DFT results

## Ag2GeSe2S (Cmc21)
strained cells' levels (r2SCAN, without spin-orbit coupling) results
deformation potential constant for holes: 3.1 eV

## CaNi6Si4 (P-6m2)
DFT-r2SCAN results
cell volume per atom: 12.5 Å³ per atom

## LiLu2Te3 (Immm)
G₀W₀@r2SCAN results
hot-electron lifetime at 2 eV (G0W0): 3.2 fs
G₀W₀ IMFP for 2 eV electrons: 1.3 nm
G₀W₀ IMFP for 5 eV electrons: 0.91 nm
G0W0 hole lifetime at 2 eV: 28.9 fs
hot-hole inelastic mean free path λh at 2 eV from one-shot GW: 8.1 nm

## LiSrBi (Pnma)
DFT-HSE06 results
theoretical minimum direct band gap: 1.07 eV

## zircon-type gadolinium vanadate
r2SCAN+U results
theoretical volume deformation potential aV of the bandgap: -1.07 eV
pressure coefficient of the energy gap (dE_g/dp): 8.1 meV per GPa
theoretical volume deformation potential of the minimum direct band gap: -1.07 eV
relative gain in the moments on expanding the lattice by 1% in volume: 0.01 %

## Sc2TeS2 (Immm), temperature: 300
DFT-PBEsol results
κL along the c axis at 300 K from the phonon BTE with PBEsol: 3.05 W/m-K

## CeHf7O16 (P1)
r2SCAN+rVV10 results
ΔHf: -3.81 eV atom⁻¹

## Ir4Si5 (P21/m)
G₀W₀@r2SCAN results
hot-electron lifetime at 2 eV (G0W0): 15.9 fs
G₀W₀ IMFP for 2 eV electrons: 5.9 nm
G₀W₀ IMFP for 5 eV electrons: 1.7 nm
G0W0 hole lifetime at 2 eV: 9.9 fs
hot-hole inelastic mean free path λh at 2 eV from one-shot GW: 1.9 nm

## defect chalcopyrite mercury thiogallate
a fit to the RPA's screening (on r2SCAN's bands) results
screening wavenumber: 1.24 Å⁻¹

## cubic FeV2O4
r2SCAN+U results
ΔHf: -2.25 eV atom⁻¹

## (110) Li2MgF4 surface (P4122)
r2SCAN+rVV10 results
surface energy γ: 0.74 J/m2

## BaCdGa3 (I-4m2)
r2SCAN, from the optical spectrum results
Drude plasma frequency: 4.67 eV

## Y4MgCu (F-43m)
DFT-r2SCAN results
ΔHf: -0.11 eV atom⁻¹

## (112) Y3NiGa10 surface (Pmmm), spin-restricted
DFT-r2SCAN results
surface energy γ: 1.10 J/m2

## Pd4Au5 (I4/mmm)
the Boltzmann equation for a metal (on r2SCAN's electron-phonon coupling, with PBEsol's spin-orbit correction) results
electron MFP at 300 K: 43.5 nm
resistivity due to electron-phonon scattering at 300 K: 2.70 μΩ cm
ρ(300 K) for 8 nm × 8 nm wire (r2SCAN, SOC-corrected where applicable): 10.4 μΩ cm
electron transport relaxation time τtr at 300 K (Drude model, r2SCAN, incl. any SOC correction): 50.6 fs
ratio of worst-direction to best-direction resistivity in r2SCAN, after any SOC correction: 1.10
phonon-limited resistivity at 300 K along the most conductive direction (r2SCAN, with any spin-orbit correction): 2.54 μΩ cm

## CaYCu3 (Cmcm)
DFT-r2SCAN results
ΔHf: -0.16 eV atom⁻¹

## YPt7Ge2 (I4/mmm)
DFT-r2SCAN results
magnetic moment per atom: 0.00 μB/atom

## YScO2(O2) (Cm)
r2SCAN with independent particles and HSE06's gap results
Abbe number: 43.6
spread of the absorption onset energy E_onset between polarisations: 0.02 eV
ε∞ (IPA): 3.83
theoretical maximum solar cell efficiency for a film 500 nm thick: 0.0 %
α at λ = 589 nm: 0.00 per μm

## (11-20) wurtsalt ZnZrN2 surface
DFT-r2SCAN results
surface energy γ: 1.60 J/m2

## Ag2MgSiTe4 (I-4), temperature: 300
Boltzmann equation in r2SCAN+rVV10 results
mean phonon thermal conductivity κph at 300 K calculated using r2SCAN with van der Waals corrections: 0.826 W/m-K
smallest eigenvalue of the κL tensor at 300 K (r2SCAN-BTE): 0.76 W/m-K
lattice thermal conductivity anisotropy ratio κ_max/κ_min at 300 K (BTE, r2SCAN): 1.12
mean relative spectral width of the phonon modes at 300 K from Boltzmann transport theory at the r²SCAN level: 4.10 %
coherence fraction κC/(κP + κC) at 300 K from r2SCAN BTE calculations: 11.10 %

## SrAs2P (P-1)
DFT-r2SCAN results
mass per unit volume: 4.56 g/cm³
E_hull (compound itself excluded from the hull): 24 meV/atom
cohesive energy: 3.45 eV atom⁻¹
DOS at EF: 0.03 per eV per atom

## (11-1) Lu2V2O7 surface (C2/m)
DFT-r2SCAN results
remark: perhaps lowered by a distortion
surface energy γ: 1.07 J/m2

## La6FePb2 (Fm-3m)
DFT-r2SCAN results
ΔHf: -0.42 eV atom⁻¹

## Ni2BeSi (Fm-3m)
DFT-r2SCAN results
bulk elastic modulus: 218 GPa